Calculated properties

At the HSE06 hybrid DFT level, Sn2Pb19S15Se6 [P1] (close pair) (remark: doubtful: it includes the strain energy of another functional's geometry) shows a pair binding energy (negative = bound) of -0.042 eV.
According to HSE06 hybrid DFT, a neutral scandium-on-ruthenium antisite defect in hexagonal Ru3Sc3Ge2Si [P-62m] (27-atom cell, μi = μi(pure element)) (remark: doubtful: it includes the strain energy of another functional's geometry) has a ΔEf of 1.77 eV.
According to r2SCAN meta-GGA, Mg substituting for Ag (next to 6 Ag and 6 Pd) in Pd4Ag5 [I4/mmm] (1 in 15) has a unit cell dimension a of 8.509 Å, a cell length c of 4.007 Å, an average nearest-neighbor distance at the 12-coordinate dopant site of 2.830 Å and a relative change in mean atomic volume of -0.134 %.
At the PBEsol+DMFT level, D022 VPt3 [I4/mmm] shows a maximum long-time d-shell magnetic moment in the paramagnetic phase of 0.643 μB and a highest instantaneous on-site magnetic moment of the d electrons of 1.969 μB.
At the DFT (PBEsol) level, tetragonal ZrYSb [I4/mmm] shows a mean density of states in a window of roughly ±0.4 eV centred on EF of 0.884 states/eV per atom.
At the r2SCAN meta-GGA level, the (111) facet of cubic Rh3V [Pm-3m] (4.3 Å thick layer) shows a work function Φ of 4.95 eV.
According to HSE06 hybrid DFT, the (100) surface of Ni5Zn2As [I4/mmm] (3.6 Å film) has a work function Φ of 4.63 eV.
According to HSE06 hybrid DFT, Na substituting for Ir in NbIr [P4/mmm] (1 in 16) has a substitution energy of 3.58 eV.
According to r2SCAN+rVV10, tetragonal NiCu3Ti12 [I4/mmm] has a mean density of states in a window of roughly ±0.4 eV centred on EF of 1.010 states/eV per atom and a mixing energy relative to Ti3Cu and Ti3Ni in the P4/mmm structure of 5.522 meV per atom.
According to MACE-MPA-0 (machine-learned potential), Co3Pt3Ni [R3m] has a C44 of 69.27 GPa, a ν (Hill average) of 0.328, a longitudinal acoustic velocity (polycrystalline average) of 4.867 km s⁻¹, a transverse sound velocity vt of the polycrystalline aggregate of 2.463 km s⁻¹ and a Debye temperature derived from elastic moduli of 346.1 K.
According to rVV10, a neutral sulfur-site vacancy (site 4 of 7) in trigonal Mo2Ti2S7Te [P3m1] (36-atom cell, μi = μi(pure element)) has a ΔEf of 3.25 eV.
According to DFT (PBEsol), the (0001) surface of Ba2NiF6 [P-3m1] (9.0 Å film) has a surface energy per unit area of 0.39 J/m^2.
According to r2SCAN+D3(BJ), a tellurium-on-arsenic substitution in hexagonal NaRb2As [P63/mmc] (1-in-8 replacement) has a substitution energy of -1.08 eV.
At the HSE06 hybrid DFT level, the (010) facet of monoclinic CuTi4Si4 [C2/m] (7.2 Å thick layer) (remark: doubtful: it includes the strain energy of another functional's geometry) shows a surface energy per unit area of 2.58 J/m^2.
At the DFT (PBEsol) level, a neutral oxygen-site vacancy (site 8 of 8) in monoclinic TiZrGe2O8 [Cm] (simulation box of 36 atoms) shows an average nearest-neighbor outward relaxation at the defect site of 0.039 Å and a displacement d_max of the most displaced host atom of 0.174 Å.
According to r2SCAN+D3(BJ), tetragonal GaAg2SrS4 [I-42m] (remark: doubtful: it includes the strain energy of another functional's geometry) has a formation energy of -1.02 eV/atom.
According to PET-OMat-S (machine-learned potential), orthorhombic NiNbTi [Ima2] has a min. optical phonon freq. at Γ (imag. as negative) of 114.7 cm^-1.
According to r2SCAN+SOC, Cd substituting for Zn in BaPtZn [P63/mmc] (1 in 12) (remark: doubtful: it includes the strain energy of another functional's geometry) has a substitution energy of 0.29 eV.
According to TASK, a copper-on-magnesium substitution in orthorhombic La2MgO4 [Cmce] (1-in-4 replacement) has a net spin magnetic moment per cell of 1 μB and a maximum site-projected spin moment of 0.631 μB.
According to r2SCAN meta-GGA, rhombohedral Al3RuHf2 [R-3m] has a unit cell dimension a of 5.223 Å and a cell length c of 12.70 Å.
According to HSE12s, the (11-20) facet of trigonal BiCdKCl6 [P312] (3.5 Å thick layer) has a theoretical Eg (direct) of 3.908 eV.
According to DFT (PBEsol), the (100) facet of tetragonal VMoTiO6 [P42nm] (9.4 Å thick layer) has a conduction band minimum below the vacuum level of 5.38 eV.
At the r2SCAN meta-GGA level, orthorhombic InPd3 [Fmmm] shows a Debye temperature derived from elastic moduli of 277.9 K.
According to PBEsol+DMFT, a cobalt-on-molybdenum substitution in 2H-MoSe2 [P63/mmc] (1-in-8 replacement) has a maximum long-time d-shell magnetic moment in the paramagnetic phase of 0.529 μB and a highest instantaneous on-site magnetic moment of the d electrons of 1.780 μB.